r2SCAN+rVV10 gives C6H11BrN2O (space group P-1) a mean Bader basin volume (C) of 9.5 Å³, a mean Bader basin volume (H) of 4.6 Å³, a mean Bader basin volume (O) of 19.9 Å³, a mean Bader basin volume (N) of 14.9 Å³ and a mean Bader basin volume (Br) of 40.3 Å³.
DFT-r2SCAN gives Hf5Ru4Zn (space group P4/mmm) a mean Bader basin volume (Hf) of 13.4 Å³, a mean Bader basin volume (Ru) of 21.2 Å³ and a mean Bader basin volume (Zn) of 18.4 Å³.
DFT-r2SCAN gives CuMg2AlSe4 (space group I-42m) a mean Bader basin volume (Cu) of 16.2 Å³, a mean Bader basin volume (Mg) of 6.8 Å³, a mean Bader basin volume (Al) of 6.4 Å³ and a mean Bader basin volume (Se) of 38.8 Å³.
r2SCAN+rVV10 predicts that Sn(BF4)2 (space group C2/m) has a mean Bader basin volume (Sn) of 18.5 Å³, a mean Bader basin volume (B) of 1.0 Å³ and a mean Bader basin volume (F) of 13.3 Å³.
DFT-r2SCAN gives Co3Al (space group Fm-3m) a mean Bader basin volume (Co) of 13.3 Å³ and a mean Bader basin volume (Al) of 5.3 Å³.
r2SCAN+rVV10 gives ordered VTe1.5Se0.5 (space group Pm) a mean Bader basin volume (V) of 11.0 Å³, a mean Bader basin volume (Te) of 32.4 Å³ and a mean Bader basin volume (Se) of 27.4 Å³.
r2SCAN+U+rVV10 gives CuRuI6 (space group C2/m) a mean Bader basin volume (Cu) of 12.5 Å³, a mean Bader basin volume (Ru) of 15.8 Å³ and a mean Bader basin volume (I) of 38.2 Å³.
DFT-r2SCAN gives La4AlGe3 (space group Pmm2) a mean Bader basin volume (La) of 26.5 Å³, a mean Bader basin volume (Al) of 24.5 Å³ and a mean Bader basin volume (Ge) of 30.2 Å³.
DFT-r2SCAN predicts that Co2MnS4 (space group P4122) has a mean Bader basin volume (Co) of 10.9 Å³, a mean Bader basin volume (Mn) of 9.5 Å³ and a mean Bader basin volume (S) of 20.2 Å³.
r2SCAN+U+rVV10 gives MnTeF2 (space group R-3m) a mean Bader basin volume (Mn) of 10.4 Å³, a mean Bader basin volume (Te) of 39.5 Å³ and a mean Bader basin volume (F) of 16.1 Å³.
DFT-r2SCAN gives YCu2In5 (space group Immm) a mean Bader basin volume (Y) of 19.9 Å³, a mean Bader basin volume (Cu) of 18.1 Å³ and a mean Bader basin volume (In) of 23.4 Å³.
DFT-r2SCAN predicts that ScZr3Pt2 (space group Pmc2_1) has a mean Bader basin volume (Sc) of 12.1 Å³, a mean Bader basin volume (Zr) of 15.7 Å³ and a mean Bader basin volume (Pt) of 32.7 Å³.